PBEsol predicts that Si: the Si(001) surface with 1 Cl and 2 Ge added, structure 4fabb9 has an energy from the start of -0.97 eV.